[r²SCAN] a-InGaZnO4 (cooling rate 3 K/ps), In atom (bonded to 6 O; 3.92 Å from the defect) at an O vacancy (charge +2; the missing O was bonded to 3 In; nearest metals In at 1.9 Å, In at 2.3 Å, In at 2.3 Å, Ga at 3.0 Å and Ga at 3.5 Å) (remark: not checked against measurements; a learned potential made the glass; without the cell's charged background, about 0.2 eV higher per unit of positive charge; with the core hole its sign may differ): initial-state In 1s binding-energy shift (relative to its element's mean in the defect-free film) = 0.21 eV, initial-state In 1s binding-energy shift (relative to the same atom without the defect) = 0.18 eV